[DFT (PBEsol)] rutile MgF2(101) slab in P42/mnm, film 10.3 angstroms in thickness: calculated smallest valence-to-conduction band gap at the same k-point = 6.158 eV [expt.: bulk MgF2 (P42/mnm): optical gap 11.8 eV (single crystal, approximate one-photon absorption edge)]
[hybrid DFT (HSE06)] cubic TiS2: calculated smallest valence-to-conduction band gap at the same k-point = 0.227 eV